DFT results

r²SCAN predicts that a Hf$_\text{Al}$ center in α-Al$_2$O$_3$ (charge -1, atom: Al with 3 O at 1.81 Å, 2.7 Å from the defect) has a ground-state Bader charge of Al of 2.23 e and a change in Al Bader charge relative to the perfect crystal of -0.28 e. r2SCAN on r2SCAN+rVV10 geometries predicts that a surface Al atom (bonded to 6 Ni and 3 Al, and to Cl of the adsorbate; 0.1 Å above the adsorbate-free surface's top heavy atom; one of 4 alike) beside intact adsorbed ZrCl4 on clean NiAl(110) (at a coverage of 1.08/nm²) has a ground-state Bader charge of Al of 1.69 e and a q$_{Bader}$(Al) with the core hole (hole charge included) of 0.16 e. r²SCAN gives a H$_\text{i}$ center in wurtzite AlN (P6$_3$mc, hexagonal) (charge +1, atom: Al with 4 N at 1.83 to 2.09 Å and 3 Al at 2.59 Å, 2.0 Å from the defect) a ground-state Bader charge of Al of 2.38 e and a change in Al Bader charge relative to the perfect crystal of -0.02 e. r2SCAN on r2SCAN+rVV10 geometries gives a surface Al atom (bonded to 6 Ru and 4 Al, and to Zr of the adsorbate; level with the adsorbate-free surface's top heavy atom) beside intact adsorbed Zr(NMe2)4 on clean RuAl(110) (at a coverage of 1.00/nm²) a ground-state Bader charge of Al of 1.67 e and a q$_{Bader}$(Al) with the core hole (hole charge included) of 0.19 e. r2SCAN on r2SCAN+rVV10 geometries predicts that a surface Al atom (bonded to 9 Al, and to Mo of the adsorbate; 0.1 Å below the adsorbate-free surface's top heavy atom; one of 3 alike) beside the adsorbed product of the step MoO2Cl2 → MoOCl2* + O* on bare Al(111) slab (at a coverage of 0.91/nm²) (remark: the product may have lower forms) has a ground-state Bader charge of Al of 0.42 e, a q$_{Bader}$(Al) with the core hole (hole charge included) of -1.32 e and a max–min spread in initial-state Al 2p3/2 chemical shifts among like atoms of 0.52 eV. r²SCAN predicts that Al substituting for Ru at the (111) coherent twin boundary in cubic Ru (Fm-3m, cubic) has a QTAIM charge of Al in the site adjacent to the fault plane of 2.03 e, a shortest interatomic distance from Al at the site adjacent to the fault plane (closest site) of 2.678 Å, a Bader charge on Al in the bulk-like region far from the fault of 1.94 e, a shortest interatomic distance to Al at a site far from the fault of 2.716 Å and a relaxation volume far from the fault of 1.1 Å³.